C dangling bond (backed by three Si) with added OH near the interface of SiO2 on the polar faces of 4H-SiC, distance from interface 2 1.0 Å, within 4H-SiC, (000-1) C-face in contact with SiO2 | r²SCAN (remark: one site in one model; the site was built around H, so may be tight; a lower structure may be missing; not checked against measurements) | passivation reaction energy (negative if exothermic) exchanging atoms with O2 molecules and H2 molecules (Fermi level at mid-gap of 4H-SiC) -2.56 eV | passivation reaction energy (negative if exothermic) from H2O, releasing 1/2 H2 (Fermi level at mid-gap of 4H-SiC) -0.08 eV